DFT results

Formula & Space group & Case & Functional & Remark & Result \\
\hline
Ca2Ni3P4 & P-4m2, tetragonal & neutral vacancy on the calcium sublattice (V_Ca), 36-site supercell & r²SCAN & - & mean outward shift of the defect site's first shell of neighbours -0.028 Å; largest shift of a host atom 0.049 Å \\
A15 Nb3Ge & Pm-3n & Na substituting for Ge, 1 in 8 & HSE & - & substitution energy 4.9 eV \\
CmSe2 & P4/nmm, tetragonal & tellurium incorporated on the selenium sublattice (Te_Se) (8-fold site), sublattice concentration 1/16 & HSE & - & net spin moment of the cell 55.96 μB; largest spin moment on one atom 6.837 μB \\
Ho2CP2O2 & C2/m, monoclinic & - & r²SCAN & - & calculated band gap 0.0 eV \\
Ta8Co & I4/mmm & (110) surface, 6.8 Å film & HSE & - & calculated band gap 0.0 eV \\
Zn5STe4 & Cm & - & r²SCAN & - & lattice constant a 7.290 Å; lattice constant b 21.16 Å; lattice constant c 4.226 Å \\
Ti3PdAl2 & Cmmm, orthorhombic & (100) surface, slab thickness = 9.5 Å & HSE & - & density of states within about 0.2 eV of the Fermi level 0.801 states/eV per atom \\
Ca2Au4AgAl3 & P-4m2, tetragonal & neutral oxygen interstitial (O_i), 30-site supercell & r²SCAN & - & density of states within about 0.4 eV of the Fermi level 0.378 states/eV per atom \\
Hf4Zr2C5 & R-3m, rhombohedral & vanadium incorporated on the hafnium sublattice (site 1 of 2), sublattice concentration 1/12 & r²SCAN & - & lattice constant a 3.579 Å; lattice constant c 42.89 Å; mean distance from the doped site to its 4 nearest neighbours 2.015 Å; change in volume per atom -1.860 % \\
Sc2ZnAl2 & P4/mbm, tetragonal & (100) surface, slab thickness = 9.8 Å & SG4 & - & density of states within about 0.2 eV of the Fermi level 0.900 states/eV per atom \\
Sc2Cu2Bi & P4/mbm, tetragonal & neutral vacancy on the bismuth sublattice (V_Bi), 30-site supercell & vdW-DF-cx & - & density of states within about 0.4 eV of the Fermi level 0.667 states/eV per atom \\
LaRhNiSnAs & P4/nmm, tetragonal & (100) surface, slab thickness = 8.6 Å & r2SCAN+rVV10 & - & density of states within about 0.2 eV of the Fermi level 0.725 states/eV per atom \\
GdCo4B & P6/mmm, hexagonal & - & PBEsol+DMFT & - & largest lasting moment of a d shell in the paramagnet 0.975 μB; largest instantaneous moment of a d shell 1.641 μB \\
TaReSi & P31m, trigonal & titanium incorporated on the tantalum sublattice (Ti_Ta), sublattice concentration 1/9 & TM & - & density of states within about 0.4 eV of the Fermi level 0.540 states/eV per atom \\
FeNbGe2 & P4/nmm, tetragonal & (100) surface, slab thickness = 5.4 Å & HSE & - & density of states within about 0.2 eV of the Fermi level 0.398 states/eV per atom; spin polarisation near the Fermi level -23.95 %; largest spin moment on one atom 3.159 μB \\
La4GeBiTe2 & P2/m, monoclinic & indium incorporated on the bismuth sublattice (In_Bi), sublattice concentration 1/4 & r2SCAN+SOC & doubtful: it includes the strain energy of another functional's geometry & substitution energy 1.8 eV \\
CaIrSn3 & I4mm, tetragonal & (100) surface, slab thickness = 9.5 Å & r²SCAN & - & work function 4.1 eV \\
Hf2TaNbGe2 & Immm, orthorhombic & scandium incorporated on the hafnium sublattice (Sc_Hf), sublattice concentration 1/10 & r²SCAN & - & density of states within about 0.4 eV of the Fermi level 0.495 states/eV per atom \\
Au7AgGa2Sb2 & I4/mmm & - & SCAN & - & density of states within about 0.4 eV of the Fermi level 0.373 states/eV per atom \\
SnGeIn4Te8 & P2/m, monoclinic & - & rev-vdW-DF2 & - & volume 31 Å³ per atom \\
Zr2AlSi2 & Immm & (100) surface, 3.9 Å film & HSE & doubtful: it includes the strain energy of another functional's geometry & surface energy 1.8 J/m² \\
K2SnSeTe & P21/m, monoclinic & - & r²SCAN & - & lattice constant a 9.202 Å; lattice constant b 4.480 Å; lattice constant c 9.788 Å; β of the conventional cell 102.4 ° \\
MgTa2Pd9 & P4/mmm & neutral Ta-on-Pd antisite (site 3 of 4), 24-atom cell, from the pure elements & r²SCAN & - & formation energy 1.2 eV \\
Mg4YPt5 & P4/mmm, tetragonal & - & r²SCAN & - & lattice constant a 3.348 Å; lattice constant c 14.97 Å; density 11.49 g/cm³; mean distance to the nearest neighbour 2.780 Å; shortest distance between two atoms 2.748 Å \\
Ti5CrRh4 & P4/mmm & (110) surface, 8.4 Å film & GGA-PBEsol & - & density of states within about 0.2 eV of the Fermi level 1.031 states/eV per atom; spin polarisation near the Fermi level -9.58 %; largest spin moment on one atom 2.023 μB \\
TlSnBr3 & R3c, rhombohedral & mercury incorporated on the thallium sublattice (Hg_Tl), sublattice concentration 1/6 & HSE & - & calculated widest gap near the Fermi level 1.125 eV; calculated gap between filled and empty levels 0.000 eV \\
Ga2Al3InN6 & P1, triclinic & - & GW (G0W0@HSE06) & - & onset of strong absorption (10 per μm) 4.858 eV; reflectance at 589 nm 13.26 %; refractive index at 589 nm 2.145; extinction coefficient at 589 nm 0.000; refractive index at 193 nm 2.623; extinction coefficient at 193 nm 0.426 \\
double perovskite Ca2CoWO6 & - & neutral vacancy on the tungsten sublattice (V_W), 40-site supercell & GGA-PBEsol & - & net spin moment of the cell 10 μB; largest spin moment on one atom 1.890 μB \\
Sc2InSe & R-3m, rhombohedral & - & OFR2 & - & density of states within about 0.4 eV of the Fermi level 0.506 states/eV per atom \\
CoPt3Ni2 & C2/m, monoclinic & (010) surface, slab thickness = 8.0 Å & GGA-PBEsol & - & density of states within about 0.2 eV of the Fermi level 1.462 states/eV per atom; spin polarisation near the Fermi level -60.52 %; largest spin moment on one atom 2.123 μB \\
Ba2ZnAl7 & P-4m2, tetragonal & neutral aluminum self-interstitial (Al_i), 40-site supercell & GGA-PBEsol & - & density of states within about 0.4 eV of the Fermi level 0.303 states/eV per atom \\
Ba2AuO4 & I4/mmm & (001) surface, 6.4 Å film & optPBE-vdW & - & work function 3.4 eV \\